Computed values

With transition-state theory on r2SCAN+rVV10 (no better than guessing on published processes), we obtain for the initial uptake of bis(ethylcyclopentadienyl)ruthenium after the inhibitor 1,2,4-triazole (100 Pa; a layer with a one-molecule gap in each cell wherever it stays) on clean Ru(0001) vs. a-Si3N4, σ(NH2) = 4.3 nm⁻², σ(NH) = 4.3 nm⁻² (precursor at 10 Pa) (remark: this method missed its lab check on sticking probabilities; first steps on ideal surfaces, not a film's selectivity; one patch of a glass that a learned potential made; the slab has a lower form; this approach missed its lab check on selectivity; uptake on Ru(0001) may be too high; uptake on Si3N4 is rough) a log10 of the uptake rate on Ru(0001) over that on Si3N4 (150 °C) of 24.2, a log10 of the uptake rate on Ru(0001) over that on Si3N4 (250 °C) of 20.6 and a log10 of the uptake rate on Ru(0001) over that on Si3N4 (350 °C) of 18.1.